## (101) face of alpha-cristobalite SiO₂ carrying 4.9 hydroxyls per square nanometre as single silanols, C atom (in C5H9N2, which has no bond to the surface; bonded to 3 H and N; one of 2 alike) of reacted 1,3-dimethylimidazol-2-ylidene (turned into C5H9N2 (with H from the slab, with no bond to the surface)), adsorbed at a surface density of 0.61 × 10¹⁴ per cm²
r²SCAN ΔSCF on r²SCAN+rVV10 geometries results
remark: not checked against measurements; other products may be lower
core-level C 1s binding-energy shift (relative to C bonded to 3 H and N in gaseous IMe): 0.71 eV
initial-state part of the C 1s shift (relative to C bonded to 3 H and N in gaseous IMe): 1.43 eV
final-state (screening) part of the C 1s shift (relative to C bonded to 3 H and N in gaseous IMe): -0.72 eV

## beta-gallium(III) oxide, pair made of a carbon dopant on an oxygen site and a carbon dopant on an oxygen site (C_O–C_O), charge -2, on the O site with 3 Ga at 1.84 to 1.94 Å, atom: C with 1 C at 1.58 Å and 3 Ga at 1.91 to 1.96 Å, part of the defect
r²SCAN ΔSCF results
remark: such values missed their lab check; less sure, as charge may have moved towards the hole
C 1s BE shift referenced to the C_i defect with charge +4: -10.53 eV
C 1s XPS shift due to final-state effects (referenced to interstitial carbon in the +4 charge state): -1.10 eV

## adsorbate-free Al(111), C atom (bonded to 2 O and C, and to Al of the surface) of intact adsorbed acetic acid, adsorbed at a surface density of 0.91 × 10¹⁴ per cm²
r²SCAN ΔSCF on r²SCAN+rVV10 geometries results
remark: not checked against measurements
binding-energy shift ΔEB of the C 1s level from that of C bound to 2 O and one C in gaseous AcOH after addition of the adsorbate-free surface's work function φ: -4.66 eV
initial-state C 1s CLS vs C bonded to 2 O and C in AcOH(g), with the adsorbate-free surface work function Φ added: -0.79 eV
C 1s final-state shift vs. C bonded to 2 O and one C in gas-phase AcOH after addition of the adsorbate-free substrate's work function: -3.87 eV

## adsorbate-free Ir(111), C atom (bonded to 3 H and Al, and to Ir of the surface) of intact adsorbed AlMeCl2, adsorbed at a surface density of 0.98 × 10¹⁴ per cm²
PBEsol ΔSCF on r²SCAN+rVV10 geometries results
remark: not checked against measurements
core-level C 1s binding-energy shift (relative to C bonded to 3 H and Al in gaseous AlMeCl2, after adding the adsorbate-free surface's work function): -1.17 eV

## β-Si₃N₄(0001) (6.0 NH₂/nm², 6.0 NH/nm²), C atom (in C4H12NSi; bonded to 3 H and C; one of 2 alike) of the adsorbed product of the step N-H* + SiH2(NEt2)2 → N-SiH2(NEt2)* + HNEt2, adsorbed at a surface density of 0.67 × 10¹⁴ per cm²
PBEsol ΔSCF on r²SCAN+rVV10 geometries results
remark: not checked against measurements; the product may have lower forms
core-level C 1s binding-energy shift (relative to C bonded to 3 H and C in gaseous SiH2(NEt2)2): -0.92 eV

## hydroxylated monoclinic HfO2(-111), with 2.3 terminal OH and 2.3 bridging OH per nm², C atom (bonded to H, 2 C and Mg; one of 5 alike) of intact adsorbed MgCp2, coverage 0.76 per nm²
r²SCAN ΔSCF on r²SCAN+rVV10 geometries results
remark: not checked against measurements; partly dissociated, with a bond stretched by over 18%
C 1s core-level shift with respect to C bound to H, 2 C and Mg in gas-phase magnesocene: -1.47 eV
initial-state part of the C 1s shift (relative to C bonded to H, 2 C and Mg in gaseous MgCp2): -0.20 eV
final-state (screening) part of the C 1s shift (relative to C bonded to H, 2 C and Mg in gaseous MgCp2): -1.27 eV

## amorphous InGaZnO4 with 6.9 OH per nm², C atom (bonded to 3 H and N; one of 10 alike) of intact adsorbed Ta(NMe2)5, coverage 0.86 per nm²
PBEsol ΔSCF on r²SCAN+rVV10 geometries results
remark: not checked against measurements; one small patch, and a learned potential made the glass; the surface is metastable, as it has a lower form; at best metastable, as a reacted form is lower
core-level C 1s binding-energy shift (relative to C bonded to 3 H and N in gaseous Ta(NMe2)5): -1.12 eV

## bare Mo(110), C atom (in C6H18N3Ti; bonded to 3 H and N; C-N 1.44 Å) of the adsorbed product of the step Ti(NMe2)4 → Ti(NMe2)3* + NMe2*, coverage 0.89 per nm²
r²SCAN ΔSCF on r²SCAN+rVV10 geometries results
remark: not checked against measurements; the product may have lower forms; the hole is probably overscreened in this small cell
Fermi-referenced C 1s BE plus the adsorbate-free surface's work function, minus the 1s BE of carbon bonded to 3 H and N in gas-phase TDMAT: -0.57 eV
final-state (screening) part of the C 1s shift (relative to C bonded to 3 H and N in gaseous Ti(NMe2)4, after adding the adsorbate-free surface's work function): -1.82 eV

## adsorbate-free W(110), C atom (bonded to 3 H and S) of intact adsorbed MeSH, adsorbed at a surface density of 0.88 × 10¹⁴ per cm²
RPBE ΔSCF on r²SCAN+rVV10 geometries results
remark: not checked against measurements; at best metastable, as a reacted form is lower
core-level C 1s binding-energy shift (relative to C bonded to 3 H and S in gaseous MeSH, after adding the adsorbate-free surface's work function): -1.86 eV

## pristine MgO (100) facet, C atom (bonded to H, 2 C and Zr; one of 5 alike) of intact adsorbed ZrCp(NMe2)3, adsorbed at a surface density of 0.71 × 10¹⁴ per cm²
r²SCAN ΔSCF on r²SCAN+rVV10 geometries results
remark: not checked against measurements; a bond of the surface opens
core-level C 1s binding-energy shift (relative to C bonded to H, 2 C and Zr in gaseous ZrCp(NMe2)3): -0.84 eV
initial-state part of the C 1s shift (relative to C bonded to H, 2 C and Zr in gaseous ZrCp(NMe2)3): -0.08 eV
final-state (screening) part of the C 1s shift (relative to C bonded to H, 2 C and Zr in gaseous ZrCp(NMe2)3): -0.76 eV

## pristine NiAl (110) facet, C atom (bonded to 2 O and C, and to Ni of the surface) of intact adsorbed CF3COOH, adsorbed at a surface density of 1.08 × 10¹⁴ per cm²
RPBE ΔSCF on r²SCAN+rVV10 geometries results
remark: not checked against measurements
binding-energy shift ΔEB of the C 1s level from that of C bound to 2 O and one C in gaseous CF₃COOH after addition of the adsorbate-free surface's work function φ: -4.79 eV

## bare Ru(0001), C atom (bonded to 3 H and Si; one of 6 alike) of intact adsorbed SiMe3(NHSiMe3), coverage 0.99 per nm²
RPBE ΔSCF on r²SCAN+rVV10 geometries results
remark: not checked against measurements; at best metastable, as a reacted form is lower; the hole is probably overscreened in this small cell; a charge-transfer final state, so the main line may lie higher
core-level C 1s binding-energy shift (relative to C bonded to 3 H and Si in gaseous SiMe3(NHSiMe3), after adding the adsorbate-free surface's work function): 0.03 eV

## hydroxylated α-Al₂O₃(0001) slab carrying 15.3 bridging OH groups per square nanometer of surface, C atom (in C10H24MoN3; bonded to N and 3 C; one of 2 alike) of the adsorbed product of the step O-H* + Mo(NtBu)2(NMe2)2 → O-Mo(NtBu)2(NMe2)* + HNMe2, adsorbed at a surface density of 0.73 × 10¹⁴ per cm²
PBEsol ΔSCF on r²SCAN+rVV10 geometries results
remark: not checked against measurements; the product may have lower forms
core-level C 1s binding-energy shift (relative to C bonded to N and 3 C in gaseous Mo(NtBu)2(NMe2)2): -0.52 eV

## pristine RuAl (110) facet, C atom (bonded to H, 2 C and Ru, and to Ru of the surface) of intact adsorbed Ru(EtCp)2, adsorbed at a surface density of 1.00 × 10¹⁴ per cm²
PBEsol ΔSCF on r²SCAN+rVV10 geometries results
remark: not checked against measurements; partly dissociated, with a bond stretched by over 18%; at best metastable, as a reacted form is lower
C 1s BE shift from Ru(EtCp)2 vapor (reference atom: C bonded to H, 2 C and Ru, with heavy neighbors at 1.43, 1.43 and 2.18 Å), with the work function of the surface before adsorption added: -0.22 eV

## clean Ge(100)-p(2×2) surface with asymmetric dimers, C atom (bonded to 3 H and N; one of 2 alike) of intact adsorbed SiMe3(NMe2), adsorbed at a surface density of 0.78 × 10¹⁴ per cm²
HSE06 ΔSCF on r²SCAN+rVV10 geometries results
remark: not checked against measurements
C 1s core-level shift relative to C bonded to 3 H and one N in gas-phase SiMe3(NMe2): -0.50 eV

## adsorbate-free Cu(111), C atom (bonded to 2 O and C) of intact adsorbed CF3COOH, adsorbed at a surface density of 1.14 × 10¹⁴ per cm²
PBEsol ΔSCF on r²SCAN+rVV10 geometries results
remark: not checked against measurements
binding-energy shift ΔEB of the C 1s level from that of C bound to 2 O and one C in gaseous CF₃COOH after addition of the adsorbate-free surface's work function φ: -3.62 eV